First-principles data

According to r²SCAN, the (0 0 1) surface plane of tetragonal iron nitride (Fe₄N₃) (I4/mmm) has a surface energy σ of 1.11 J/m^2.

According to r²SCAN, the (1 0 0) surface plane of spinel Li₂ZnMn₃O₈ (alternative termination) (remark: may be polar) has a surface energy σ of 1.25 J/m^2.

At the r²SCAN level, the (1 1 2̄) surface plane of monoclinic Li₃Ta₈Ir₈Al₃Sn₅ (Cm) (remark: may be polar) shows a surface energy σ of 2.29 J/m^2.

According to r²SCAN, the (100) surface of Zr3O3N2 (Cmc21) has a surface energy σ of 1.19 J/m^2.

According to r²SCAN, the (01-12) surface of Co5Si (P-3m1) has a surface energy σ of 2.16 J/m^2.

At the r²SCAN level, the (7 1 0) surface plane of orthorhombic intermetallic Cu₄Al₃ (Cmcm) shows a surface energy σ of 1.41 J/m^2.

According to r²SCAN, the (1 0 1) surface plane of tetragonal potassium cerium mercury fluoride (K₂CeHgF₈) (P4/n) (remark: perhaps lowered by a distortion) has a surface energy σ of 0.35 J/m^2.

At the r²SCAN level, the (112) surface of Ta4Re3Pd (P4/mmm) shows a surface energy σ of 2.79 J/m^2.

At the r²SCAN level, the (201) surface of Sc5Ir4Ga (P4/m) shows a surface energy σ of 1.85 J/m^2.

At the r²SCAN level, the (1 0 0) surface plane of orthorhombic strontium zirconium selenide (SrZrSe₃) (Pnma) shows a surface energy σ of 0.44 J/m^2.

According to r²SCAN, the (001) surface of TaNbN2 (Pmm2) has a surface energy σ of 2.78 J/m^2.

According to GGA-PBEsol, the (1 1 0) surface plane of cubic nickel gallium silicide (Ni₄GaSi₇) (P4̄3m) (without spin polarization) has a surface energy σ of 1.44 J/m^2.